Calculated properties

DFT-PBEsol run on Ag2Li11MgNi4 (Cm) finished: average bond length from Mg to its 14 closest atoms = 2.823 angstrom, average bond length from Li to its 14 closest atoms = 2.792 angstrom